r²SCAN+rVV10 run on 1T-zirconium disulphide [P-3m1], at a temperature of 300 K finished: median group velocity vg of the heat carriers in the most thermally resistive direction = 1.8 km s⁻¹, median heat-carrier lifetime in the least thermally conductive direction = 63 ps
HSE06+SOC run on Na2Cd3(P2O7)2 [P-1], conduction electrons finished: Seebeck coefficient α for a doping density of 1e+18/cm³ at 900 K = -540 μV K⁻¹, Seebeck coefficient α for a doping density of 1e+19/cm³ at 900 K = -343 μV K⁻¹, Seebeck coefficient α for a doping density of 1e+20/cm³ at 900 K = -160 μV K⁻¹
DFT (r2SCAN) run on MgMo2O7 [P21/c] finished: dimensionless Fröhlich coupling strength for electrons = 5.03, e⁻ polaron binding energy = 358 meV, mean energy of the longitudinal polar phonons = 68 meV
DFT (r2SCAN) run on α-BP3N6 finished: isochoric specific heat capacity (298 K) = 0.644 J/g·K
HSE06+SOC run on AgIn2PSe2 [I-4m2] finished: undoped a-axis Seebeck coefficient at 600 K = -499 μV K⁻¹, undoped a-axis Seebeck coefficient at 900 K = -321 μV K⁻¹, thermoelectric power of the undoped crystal parallel to the c axis at 600 K = -556 μV K⁻¹, thermoelectric power of the undoped crystal parallel to the c axis at 900 K = -389 μV K⁻¹
r²SCAN+U and HSE06 run on K3MnO4 [I-42m] finished: wavenumber of the most intense infrared band = 753 cm-1, highest infrared intensity among the vibrational modes = 1611 km/mol, total intensity of the IR-active modes = 3289 km/mol, highest longitudinal-optic (LO) polar mode frequency = 825 cm-1
DFT (r2SCAN) run on KCa4(BO3)3 [Ama2] finished: shortest B–O distance = 1.36 Å, shortest Ca–O distance = 2.36 Å, shortest K–O distance = 2.73 Å
r²SCAN+rVV10 run on BaGa2Se2S2 [Cccm] finished: F_vib(50 K) = 31 meV/atom, F_vib(100 K) = 27 meV/atom, F_vib(200 K) = 6 meV/atom, F_vib(298 K) = -26 meV/atom, F_vib(600 K) = -165 meV/atom, F_vib(1000 K) = -408 meV/atom